Compound, Case, Method, Remark, ²⁷Al CQ [MHz], Atomic spin population (Voronoi partitioning) [electrons]
sapphire (Al₂O₃), "C substitutional on Al paired with a Zr substitutional on Al, charge -1, spin 1/2, about C1 symmetry, nucleus: Al with 6 O at 1.81 to 2.04 Å, 3.13 Å from the atom with the most spin", PBEsol on HSE06 geometries, this charge is never the stable one, 3.65, 0.008
2H-AlN, "Hf substitutional on Al paired with a Ti substitutional on Al, charge 0, spin 1, about C1 symmetry, nucleus: Al with 4 N at 1.82 to 1.90 Å, 3.23 Å from the atom with the most spin", PBEsol on HSE06 geometries, -, 3.05, 0.017